DFT results

| crystal | space group | case | functional | remark | result |
|---|---|---|---|---|---|
| CrB-type nickel monoboride (001) | - | 8.9 Å film | PBEsol | - | mean nearest-neighbor separation 1.928 Å; geometric slab thickness excluding atomic radii 7.334 Å; shortest nearest-neighbor distance 1.786 Å |
| Ba4BiSb | I4mm | (100) surface, 5.3 Å film | PBE | - | mean nearest-neighbor separation 3.500 Å; geometric slab thickness excluding atomic radii 4.996 Å; shortest nearest-neighbor distance 3.441 Å |
| TiSiO4 (titanium orthosilicate) | Cmmm | (010) surface plane, 9.5 Å film | PBE | - | mean nearest-neighbor separation 1.836 Å; geometric slab thickness excluding atomic radii 8.711 Å; shortest nearest-neighbor distance 1.721 Å |
| TiNi (010) | P2_1/m | 11.9 Å film | PBEsol | - | mean nearest-neighbor separation 2.441 Å; geometric slab thickness excluding atomic radii 9.813 Å; shortest nearest-neighbor distance 2.405 Å |
| TaHfN2 (11-20) | P-6m2 | 6.0 Å film | LDA | - | mean nearest-neighbor separation 2.072 Å; geometric slab thickness excluding atomic radii 4.464 Å; shortest nearest-neighbor distance 1.988 Å |
| SnVS2Se2 | Pm | two-dimensional (2D) nanosheet, 2 layers | PBE+D3(BJ) | - | mean nearest-neighbor separation 2.451 Å; vertical distance between the top and bottom atoms 8.755 Å; average interlayer spacing 5.771 Å |
| Ta2O5 | Cmmm | (010) surface, 13.0 Å film | PBEsol | - | mean nearest-neighbor separation 1.930 Å; geometric slab thickness excluding atomic radii 11.01 Å; shortest nearest-neighbor distance 1.880 Å |
| CoAl (cobalt aluminide) | P6_3/mmc | (10-10) surface plane, 4.6 Å film | PBEsol | doubtful: the cells may differ in a second way, such as a distortion that only some of them made, so their differences needn't come from the stated change | mean nearest-neighbor separation 2.341 Å; geometric slab thickness excluding atomic radii 2.739 Å; shortest nearest-neighbor distance 2.297 Å |